Simulation summary

a-Te50Ge36Si14 was studied in r2SCAN+D3 (remark: a learned potential made the glass), where its formation energy per atom (ΔEf) equals 0.065 eV per atom.
Within r²SCAN, a-Si0.93Mg0.07O1.45N0.32 (remark: a learned potential made the glass) is found to have a formation energy per atom (ΔEf) of -2.495 eV per atom.
Within r²SCAN, a-Al0.5Si0.5O1.13N0.42 (remark: a learned potential made the glass) is found to have a formation energy per atom (ΔEf) of -2.434 eV per atom.
a-Si0.74Al0.26O1.03N0.56 was studied in r²SCAN (remark: a learned potential made the glass), where its formation energy per atom (ΔEf) equals -2.213 eV per atom.
Within r²SCAN, a-Al2O3-Y2O3-SiO2 (molar ratio 42.9:25.2:31.9) (remark: a learned potential made the glass) is found to have a formation energy per atom (ΔEf) of -3.300 eV per atom.
Within r²SCAN, a-Si0.58Al0.24La0.09Ta0.09O1.21N0.45 (remark: a learned potential made the glass) is found to have a formation energy per atom (ΔEf) of -2.472 eV per atom.
Within r²SCAN, amorphous Si81Sr13Ta6 oxide (remark: a learned potential made the glass) is found to have a formation energy per atom (ΔEf) of -2.973 eV per atom.
a-Te81Ga12Ge7 was studied in r2SCAN+D3 (remark: a learned potential made the glass), where its formation energy per atom (ΔEf) equals -0.023 eV per atom.
a-Al2O3-SiO2 (molar ratio 55:45) was studied in r²SCAN (remark: a learned potential made the glass), where its formation energy per atom (ΔEf) equals -3.044 eV per atom.
a-Te56Sb25Si11Ge8 was studied in r2SCAN+D3 (remark: a learned potential made the glass), where its formation energy per atom (ΔEf) equals 0.019 eV per atom.
a-Si0.49Sr0.26Sc0.25O1.13N0.32 was studied in r²SCAN (remark: a learned potential made the glass), where its formation energy per atom (ΔEf) equals -2.806 eV per atom.
amorphous Si47Sr41Ta12 oxynitride with 18% N was studied in r²SCAN (remark: a learned potential made the glass), where its formation energy per atom (ΔEf) equals -2.772 eV per atom.
Within r²SCAN, amorphous La55Si45 oxynitride with 29% N (remark: a learned potential made the glass) is found to have a formation energy per atom (ΔEf) of -2.789 eV per atom.
Within r²SCAN, a-SiO2-MgO-Al2O3-Ta2O5 (molar ratio 50:31:14.9:4.2) (remark: a learned potential made the glass) is found to have a formation energy per atom (ΔEf) of -2.977 eV per atom.
Within r2SCAN+D3, amorphous As35Te65 (remark: a learned potential made the glass) is found to have a formation energy per atom (ΔEf) of 0.113 eV per atom.